DFT results

- pristine (0001) facet of α-phase Al₂O₃, surface O atom (bonded to 3 Al, and to W of the adsorbate; 0.1 Å below the adsorbate-free surface's top heavy atom) beside intact adsorbed W(NtBu)2(NMe2)2, surface coverage 0.73 nm⁻²: r²SCAN+rVV10 shortest O–Al bond 1.76 angstrom, maximum O–Al bond length 1.89 angstrom, bond length between surface O and adsorbate W 2.66 angstrom
- cyclo[C(CHCH2)CHCHCHCH] adsorbed on Ir(211): rev-vdW-DF2 shortest C–Ir bond length between adsorbate and surface 2.15 angstrom, d_max(C-C) within the adsorbate 1.50 angstrom
- rutile TiO₂ with 1 Ti replaced by Zn and 2 O by F in a supercell of 8 formula units, most stable of the configurations tested, unstressed C2/m structure: r²SCAN+rVV10 (remark: not checked against measurements) O-projected weight of the valence band edge 0.94, Ti-projected weight of the conduction band edge 0.93, O-projected weight of the conduction band edge 0.06
- the aqueous cleavage of the Si-N bond of Si(OSiH3)(NH2)2-NHSiH3 (a cluster model of silicon oxynitride) by water, 3 further explicit waters, in pure water, associative path: ωB97M-V/SMD//B3LYP-D4 (remark: this method missed its lab check; in ωB97M-V/SMD it lies below a neighboring minimum, so is no barrier from that side) Gibbs energy ΔG of transition state 2 (transfer of hydrogen) relative to the infinitely separated reactants at 25 °C 38.7 kJ mol⁻¹, G(TS3, H transfer) − G(isolated reactants) at 25 °C 35.4 kJ mol⁻¹
- lone Au adatom on suspended monolayer graphene with a Stone-Wales defect, where the adatom comes to rest: r²SCAN+rVV10 (remark: the atom heals the defect) QB(Au) -0.07 e, Hirshfeld-partitioned spin magnetization on Au 0.78 μ_B, net spin magnetization 1 μ_B, shortest Au-C distance 2.36 angstrom
- gaseous TeOCl, name: chlorooxotellurium: B2GP-PLYP-D3(BJ)//ωB97X-D3(BJ) (remark: not checked against measurements) vertical ionisation energy (VIE) 8.96 eV, adiabatic IP 8.98 eV, electron affinity at the fixed neutral geometry 1.95 eV
- surface reaction WOCl₃_ads → WCl₃_ads + O_ads on single-crystal W(110): r²SCAN+rVV10//rev-vdW-DF2 (remark: the same calculation in rev-vdW-DF2 missed its lab check; the saddle has no imaginary mode on a rigid slab; further bonds break past the saddle) transition-state energy relative to the adsorbed reactant 0.57 eV
- I-doped stepped Rh(211) (one dopant atom on the Rh site 2.2 Å below the surface): RPBE on rescaled rev-vdW-DF2 geometries (remark: the same calculation in rev-vdW-DF2 missed its lab check on pure metals; metastable, as a structure with a displaced host atom lies over 1 eV lower) I_Rh defect formation energy with chemical potentials fixed by gas-phase HI minus ½ H₂ for I and the elemental solid for Rh 2.54 eV, seg. energy (ref. like site at depth 4.5 Å, negative favors this site) -0.38 eV
- AlCl₃⁻ + AsH₃ channel of dissociative attachment to AlCl₃(AsH₃) in the gas phase: PBE0-D3(BJ)//ωB97X-D3(BJ) (remark: not checked against measurements) thermochemical threshold Eth(0 K) -0.74 eV
- short-circuited CoAl/BaTiO₃/CoAl (001) heterostructure with Co-terminated CoAl and with BaTiO₃ in the tetragonal P4mm phase, 17 cation planes with BaO outermost, CoAl (structure type CsCl) strained to the film's in-plane cell, sharp-interface monodomain model: r²SCAN+rVV10 (remark: not checked against measurements) lower principal epitaxial strain of the electrode on the film (tensile positive) -0.5 %, higher principal epitaxial strain of the electrode on the film (tensile positive) -0.5 %
- otherwise uncovered Si(001)-2×1 surface, one Sn atom buried just below the reacting site, reaction Cl* + H* → HCl(g) (recombinative desorption) at neighbouring atoms of two dimers in one row (Si-Cl and Si-H), slab model with a 2.36 nm² lateral cell: RPBE//r²SCAN+rVV10 (remark: not checked against measurements) overall reaction energy, products separated 1.86 eV
- amorphous InGaZnO_x (In/Ga/Zn molar ratio 1/1/2), O atom (neighbours Zn at 1.92 Å (which has 5 O), Zn at 1.98 Å (5 O), Zn at 2.01 Å (4 O), In at 2.19 Å (5 O)), melt-quench model no. 3, without defects, 1 eV smearing, energy calibration from the experimental ZnO peak position: r²SCAN with half a core hole (remark: not checked against measurements; a learned potential made the glass) O K-edge σ_abs at peak 1 of 4 0.91 Mb, absolute height of the 2nd of 4 peaks in the oxygen K-edge absorption spectrum 0.88 Mb, O K-edge XANES peak cross-section (peak 3 of 4) 1.14 Mb, O K-edge absorption cross section at the 4th of 4 peaks 0.91 Mb